DFT results

Compound, Space group, System, Method, Remark, Result
O4 Sn1 Ti1, Pmn2₁, "(100) surface plane, 4.6 Å thick film", DFT-PBEsol, -, electron affinity (EA) 4.67 eV
Se8 W1 Zr3, Pmm2, -, PET-OMAD-S (machine-learned potential), doubtful: it includes the strain energy of another functional's geometry, formation energy per atom -1.01 eV/atom
ScGeBiTe4, R3m, -, DFT (LDA), -, hole effective mass m_h* harmonically averaged over directions 0.168 m0
Ba1 Cl8 La2, C2/m, "(100) surface plane, 12.6 Å thick film", DFT-PBEsol, -, computed E_g (direct) 4.048 eV
ordered Ge₁.₅Si₁.₅N₄, R3, "point defect V_Ge⁰, 28 atoms per supercell", DFT (LDA), -, computed largest gap near E_F 2.624 eV; computed electronic gap between occupied and empty levels 0.000 eV
Cd1 Mg3 Se6 Zn2, P3m1, -, HSE03, doubtful: it includes the strain energy of another functional's geometry, energy relative to the composition-weighted average of CdZn₅Se₆ and CdMg₅Se₆ in their P3m1 forms 8.824 meV atom⁻¹
Hf3 N8 Si3, Imm2, -, PET-OMat-S (machine-learned potential), -, cell volume per atom 11.3 Å^3/atom
ordered Mg₀.₅Zn₀.₅Te, R3m, "(112̄0) surface plane, 4.4 Å thick film", HSE06@PBE, -, computed E_g 3.39 eV
rutile vanadium(IV) oxide, P4₂/mnm, "(100) surface plane, 4.5 Å thick film", DFT (LDA), doubtful, average nearest-neighbor distance 1.755 Å; shortest interatomic contact 1.750 Å
Li1 Sb1 Se2, P2₁/m, "(010) surface plane, 11.5 Å thick film", DFT-PBE, -, valence band maximum below the vacuum level 4.89 eV
Sb2 Sn1 Te4, -, "point defect Al_Sn in a sheet, biaxially strained in plane by +1%, doped at 1 in 4", PBE+D3(BJ), -, workfunction 4.50 eV
TiTaCAl, R3m, "(11-20) surface, 6.1 Å film", optB88-vdW, -, DOS near E_F (about ±0.2 eV) 0.709 states/eV per atom
Hf2 O8 Ti1 Zr1, P4̄2m, -, GW (G0W0 from PBE), -, computed E_g 5.27 eV
SnPbSTe, R3m, "(11-20) surface, 11.0 Å film", MACE-MPA-0 (machine-learned potential), -, surface energy per unit area 0.25 J m-2
Mo2 Nb1 P4 Ta1, Amm2, "point defect W_Mo (site 1 of 2), 1/6 substitution", DFT-r2SCAN, -, DOS near E_F (about ±0.4 eV) 0.411 states/eV per atom
ordered W₀.₅Mo₀.₅Te₂, Pmn2₁, -, optB86b-vdW, -, DOS near E_F (about ±0.4 eV) 0.333 states/eV per atom